{"compound": "V4SiSe4S4", "space_group": "F-43m", "system": "(210) slab, terminated by Se (out of VSe) over S (out of SeS2), V, SeS (out of SeS2), V (out of VSe) and Si", "method": "r²SCAN", "tensile surface stress averaged over directions [N/m]": 0.7}
{"compound": "VZnAgO4", "space_group": "I-4", "system": "excess electron self-trapped as a small polaron", "method": "r²SCAN", "trapping energy [eV]": 0.17, "level below conduction band [eV]": 0.66, "distortion energy [eV]": 0.49}
{"compound": "Te2Se", "space_group": "R3m", "system": "(11-20) slab, terminated by Te2Se over Te2Se", "method": "r²SCAN+rVV10", "outer atoms move out from slab middle (Se) [Å]": -0.09}
{"compound": "AuTh2", "space_group": "I4/mcm", "system": "(110) slab, terminated by Th over 2 Au", "method": "r²SCAN", "work function [eV]": 3.19}
{"compound": "rutile SnO2", "space_group": "P42/mnm", "system": "N on O's site next to Nb on Sn's site", "method": "HSE", "remark": "N_O–Nb_Sn(+6) may not be converged; the host may rearrange around N_O–Nb_Sn(+6)", "net spin moment (charge +6) [μB]": 0}
{"compound": "ZrHfO4", "space_group": "I41md", "system": "(103) slab, terminated by 2 O over 2 Hf (out of Hf3Zr), 2 O, 2 O and 2 O, from the bulk band edges", "method": "HSE", "electron affinity [eV]": 3.14}
{"compound": "cubic Sc2O3", "space_group": "Ia-3", "system": "N on O's site next to interstitial H", "method": "HSE", "remark": "shallow levels aren't counted", "lowest stable charge [e]": -2}
{"compound": "SrAl4O7", "space_group": "Pmn21", "system": "(100) surface, ending in half a plane of SrO over Al", "method": "r²SCAN", "outer atoms move out from slab middle (Sr) [Å]": -0.25, "outer atoms move out from slab middle (O) [Å]": 0.15}
{"compound": "Zn2GeSiN4", "space_group": "I-4", "system": "zinc interstitial migration, ion charge: 2, path: the easiest", "method": "HSE06 on a learned potential's paths", "migration barrier [eV]": 0.73}
{"compound": "NiBiTeO6", "space_group": "P-31c", "system": "(10-10) slab, terminated by Ni (out of NiTe) over 2 O, 2 O, Te (out of NiTe) and Bi2O4", "method": "r²SCAN", "surface energy [J/m2]": 0.71}
{"compound": "α-quartz SiO2", "space_group": "P3221", "system": "gallium replacing silicon paired with sulfur replacing oxygen", "method": "HSE", "remark": "shallow levels aren't counted", "lowest stable charge [e]": -1}
{"compound": "Hf5CN4", "space_group": "R-3m", "system": "(10-110) slab, terminated by Hf5CN4 over Hf5CN4", "method": "r²SCAN", "work function [eV]": 2.31}
{"compound": "Re2TeSeS2", "space_group": "P-1", "method": "r²SCAN+rVV10", "layer thickness between outermost nuclei [Å]": 3.51, "layer strain when freed [%]": -0.1, "layer spacing in the crystal [Å]": 6.39, "shortest contact between layers [Å]": 3.65}
{"compound": "InScTe3", "space_group": "Cmc21", "system": "native tellurium interstitial", "method": "r²SCAN+rVV10 with HSE06 band edges", "remark": "further charges may be stable", "unpaired electrons (charge +1)": 1, "unpaired electrons (charge 0)": 0.00, "unpaired electrons (charge -2)": 0.00}
{"compound": "baddeleyite-type HfO2", "system": "fluorine replacing oxygen paired with niobium replacing hafnium", "method": "r²SCAN", "lowest energy found relative to the nearest pair (charge +2, 3.57 Å apart) [eV]": -0.17, "lowest energy found relative to the nearest pair (charge +2, 3.73 Å apart) [eV]": -0.16, "lowest energy found relative to the nearest pair (charge +2, 3.92 Å apart) [eV]": -0.12, "lowest energy found relative to the nearest pair (charge +2, 4.28 Å apart) [eV]": -0.19, "lowest energy found relative to the nearest pair (charge +2, 4.52 Å apart) [eV]": -0.16, "lowest energy found relative to the nearest pair (charge +2, 4.77 Å apart) [eV]": -0.17}
{"compound": "WCa3O6", "space_group": "R-3", "system": "chlorine replacing oxygen, site 18f at 0.03 0.19 0.4", "method": "r²SCAN with HSE06 band edges", "remark": "further charges may be stable", "emission width at 300 K (hole capture at charge 0) [eV]": 0.67}
{"compound": "Pt2SnS6", "space_group": "C2/m", "system": "Pt on Sn's site, in the growth that favours it most", "method": "r²SCAN+rVV10 with HSE06 band edges", "formation energy with Fermi level at valence band top (charge 0) [eV]": 0.06}
{"compound": "Ag4SiO4", "space_group": "P42/n", "system": "chlorine replacing oxygen, in equilibrium with the phases into which the crystal would decompose", "method": "r²SCAN with HSE06 band edges", "remark": "further charges may be stable", "formation energy with Fermi level at valence band top (charge +1) [eV]": 1.84, "formation energy with Fermi level at valence band top (charge 0) [eV]": 3.55}
{"compound": "Mg2BaSb2", "space_group": "P-3m1", "system": "(10-11) slab, terminated by Mg over Sb, from the bulk band edges", "method": "HSE", "electron affinity [eV]": 2.58}
{"compound": "Fe2(C2O4)(HPO4)2·2H2O", "space_group": "P-1", "method": "HSE", "computed layer band gap [eV]": 4.08}
{"compound": "ZnGaInO4", "space_group": "P2/m", "system": "aluminum replacing gallium paired with nitrogen replacing oxygen, an ordered alloy", "method": "PBE0", "remark": "Al_Ga–N_O(+5) may not be converged; N_O(+5) may not be converged", "binding energy (positive if they attract) (Al_Ga(0) + N_O(+5) → Al_Ga–N_O(+5)) [eV]": -0.06}
{"compound": "high-temperature monoclinic BiPO4", "system": "bismuth-site vacancy", "method": "r²SCAN with HSE06 band edges", "zero phonon line (electron capture at charge -2) [eV]": 3.16, "relaxation energy (electron capture at charge -2) [eV]": 1.36, "mean phonon energy (electron capture at charge -2) [meV]": 68, "lower bound on the Huang Rhys factor (electron capture at charge -2)": 19.9, "classical barrier to nonradiative capture (electron capture at charge -2) [eV]": 0.60, "emission peak if radiative (electron capture at charge -2) [eV]": 1.80}
{"compound": "FeCu2Ba2F12", "space_group": "P-1", "system": "(001) slab, terminated by half a plane of F over half a plane of F and Cu", "method": "r²SCAN", "work function [eV]": 7.49}
{"compound": "Cd2PdLa", "space_group": "Cmcm", "system": "(112) slab, terminated by PdCd over LaCd", "method": "r²SCAN", "outer atoms move out from slab middle (Pd) [Å]": -0.24, "outer atoms move out from slab middle (Cd) [Å]": -0.14}